| crystal | system | theory | remark | result |
|---|---|---|---|---|
| amorphous Ga-Zn oxide (Ga:Zn = 5:1) | Ga atom (bonded to 4 O; 2.75 Å from the defect) (the lower in coupling of 2 such) at interstitial H (charge -1; as a hydroxyl; nearest metals Zn at 2.2 Å, Ga at 2.6 Å, Ga at 2.7 Å, Ga at 2.8 Å and Ga at 2.9 Å) | HSE06 on r2SCAN geometries | such values missed their lab check; a learned potential made the glass; metals trap two of the electrons; includes a lasting rearrangement of the glass | C_Q (e²qQ/h) of ⁷¹Ga -18.4 MHz |
| amorphous In-Ga oxide (In:Ga = 1:5) | Ga atom (bonded to 4 O at 1.86 to 1.90 Å), defect-free, quenched sample 7 | DFT (r2SCAN) | such values missed their lab check; a learned potential made the glass | C_Q (e²qQ/h) of ⁷¹Ga 18.2 MHz; asymmetry parameter η of the electric field gradient tensor 0.34 |
| amorphous indium gallium zinc oxide with an atomic ratio of In:Ga:Zn = 1:4:1 | Ga atom (bonded to 4 O; 3.19 Å from the defect) at an O vacancy holding one H (charge -1; as H on metal; the missing O was bonded to 2 Ga and 1 Zn; nearest metals Zn at 1.6 Å, Ga at 1.7 Å, Ga at 1.9 Å, Ga at 3.2 Å and Ga at 3.2 Å) | LAK on r2SCAN geometries | such values missed their lab check; a learned potential made the glass; metals trap two of the electrons, and in HSE06 such forms are almost never as stable as charge +1 | C_Q (e²qQ/h) of ⁷¹Ga -12.6 MHz |